V_Ge near the interface of SiO2 on strain-relaxed Si0.25Ge0.75(001), distance into Si0.25Ge0.75 from interface 2: 4.7 Å, first coordination shell of 3 Ge and 1 Si
functional: HISS
remark: one site in one model; one charge is only metastable; includes a wider rearrangement of the stack; not converged with the cell's size; the same calculation in HSE06 missed its lab check
ε(-3/-4) − E_VBM, Si0.25Ge0.75: 1.53 eV